First-principles data

1. β-Ga2O3 in C2/m, Li on Ga's site next to Si on Ga's site, charge -1, on the Ga site with 4 O at 1.84 to 1.87 Å and the Ga site with 6 O at 1.94 to 2.07 Å: DFT-r2SCAN (remark: such values missed their lab check, which had only other elements) initial-state Ga 2p BE shift vs. pristine bulk (one atom at 2.7 Å from the defect center, lower-valued of 2 distinct environments there) -0.50 eV, Ga 2p BE shift vs. defect-free bulk in the initial-state approximation (single atom 2.7 Å from the defect centre, higher-valued of 2 environments at this distance) -0.21 eV, initial-state ΔBE(Ga 2p) w.r.t. perfect crystal (one atom at r = 4.0 Å from defect center, 3rd highest value of 3 site types at this r) -0.72 eV, Ga 2p BE shift vs. defect-free bulk in the initial-state approximation (single atom 4.0 Å from the defect centre, 2nd highest in value of 3 environments at this distance) -0.63 eV, initial-state Ga 2p BE shift vs. pristine bulk (one atom at 4.0 Å from the defect center, highest-valued of 3 distinct environments there) 0.06 eV, initial-state ΔBE(Ga 2p) vs. defect-free crystal (single atom at r = 4.5 Å from defect center) -0.65 eV